Simulation summary

compound & symmetry & system & functional & result \\
\hline
MgZnO2 & P4/mmm & +1% biaxial strain in the (001) plane & GGA-PBE & volume per atom 10.0 Å^3/atom \\
beta-Zr₂N₂S & - & under +2.25% shear between [11̄00] and [112̄0] & GGA-PBEsol & hole conductivity effective mass (directional harmonic mean) 0.450 m₀ \\
B1 LiCl & - & ε_biax = +2% in the (110) plane & GGA-PBEsol & strain energy per atom 2.622 meV/atom; ⟨σ_∥⟩ (tension positive) 1.423 GPa \\
BiCl3 & Pm-3m & +1% biaxial strain in the (001) plane & HSEsol & calculated band-gap energy 1.58 eV \\